First-principles data

Q: What does r²SCAN give for Gd5KS6 (space group C2/m, monoclinic)?
A: The maximum atomic magnetic moment μ_max is 7.03 μB, the Js is 0.30 T, the absolute DOS spin polarization at EF is 7 % and the min(E_non-FM) − EFM is -32 meV per magnetic atom.

Q: What does r²SCAN give for ZrMnS2 (space group P63/mmc, hexagonal)?
A: The maximum atomic magnetic moment μ_max is 4.16 μB, the Js is 0.00 T, the absolute DOS spin polarization at EF is 0.0 % and the min(E_non-FM) − EFM is -88 meV per magnetic atom.